Computed values

Si3N4 glass, reaction Si-N + NH3 → Si-NH2 + H-N of one molecule with one Si-N bond, at one 1.84 Å bond picked as typical, with the attacked Si bonded to 4 N, and the leaving N to 3 Si at angles of 102° and 118° to the bond, before the molecule comes
functional: r2SCAN+rVV10
remark: a learned potential made the glass
net charge on the attacked Si by Bader partitioning: 3.07 e
AIM charge on the departing nitrogen atom: -2.24 e

the gas-phase ligand exchange NbF5 + AlH(CH3)2 → NbHF4 + Al(CH3)2F
functional: ωB97X-D3(BJ)
interatomic distance R(Nb-H) of the newly created bond in the first product: 1.73 Å
Mayer bond order of the new Nb-H bond in the first product: 0.96
net atomic charge of Nb in the first product by Hirshfeld partitioning: 1.05 e
length of the newly formed Al–F bond in the second product: 1.67 Å
MBO(Al–F) for the new bond in the second product: 1.06
net charge on Al in the second product from Hirshfeld population analysis: 0.65 e

clean (100) surface of MgO, reaction Mg* + 2 HCOOH(g) → Mg vacancy holding 2 H + Mg(HCOO)2(g) at a top Mg atom (originally bonded to 5 O), 1.41 nm² cell
functional: HSE06-D3(BJ)//r2SCAN+rVV10
remark: r2SCAN+rVV10 missed its lab check on which materials etch
energy change of the overall reaction per etched atom: 0.91 eV

monoclinic HfO2 in P21/c, In on Hf's site, in its lowest form at each charge
functional: HSE06
remark: not checked against measurements
minimum principal component of the elastic dipole tensor, charge state -1, Fermi level at the valence band maximum (positive for expansion): 2.8 eV
middle eigenvalue of the elastic dipole tensor, charge state -1, E_F at the valence band maximum (positive for lattice expansion): 3.2 eV
largest elastic dipole eigenvalue at charge -1, Fermi energy at the valence-band maximum (positive if the lattice expands): 7.5 eV

the gas-phase abstraction Zn(CH3)2 + H → Zn(CH2)(CH3) + H2
functional: ωB97M-V//ωB97X-D3(BJ)
Eckart tunneling coefficient of the highest-lying transition state at 100 °C: 3.9
Eckart tunneling coefficient of the highest-lying transition state at 200 °C: 2.3
Eckart tunneling coefficient of the highest-lying transition state at 300 °C: 1.7
Eckart tunneling coefficient of the highest-lying transition state at 400 °C: 1.5

MgAl2O4 glass, reaction Al-O + H2O → Al-OH + H-O of one molecule with one Al-O bond, at one 1.83 Å bond picked for a low transition state, with the attacked Al bonded to 4 O, and the leaving O to 3 Al at angles of 112° and 131° to the bond, in the product
functional: r2SCAN+rVV10
remark: a learned potential made the glass; other bonds change too
net charge on the attacked Al by Bader partitioning: 2.51 e
AIM charge on the departing oxygen atom: -1.55 e
AIM charge on the oxygen atom from the reactant molecule: -1.47 e
net atomic charge of the transferred H from Bader analysis: 0.66 e

lone potassium adatom on suspended monolayer 1H-MoSe2 with a molybdenum monovacancy, where it lands
functional: r2SCAN+rVV10
remark: this method missed its lab check
atom–sheet distance, measured from the sheet's mid-plane: 4.11 Å

amorphous gallium-zinc oxide (2:1 Ga:Zn), O atom (bonded to 3 Ga; 3.96 Å from the defect) at an O vacancy holding one H (charge +1; as H on metal; the missing O was bonded to 3 Ga; nearest metals Ga at 1.8 Å, Ga at 2.0 Å, Ga at 2.3 Å, Zn at 3.2 Å and Ga at 3.3 Å)
functional: r²SCAN
remark: such values missed their lab check; a learned potential made the glass
¹⁷O quadrupolar coupling constant C_Q: 5.88 MHz
quadrupolar asymmetry parameter η_Q: 0.30